DFT results

1. monolayer ZrS2 supported by a polar CuBiP2S6 monolayer, √3×√3 on 1×1 cells, rotated by 30°, the polar layer strained to fit: r2SCAN+rVV10 (remark: not checked against measurements) in-plane biaxial strain of the CuBiP2S6 layer 1.89 %, magnitude of the electrostatic potential drop across a lone CuBiP2S6 layer on this lattice 0.277 V, in-plane biaxial strain of the ZrS2 layer 0.00 %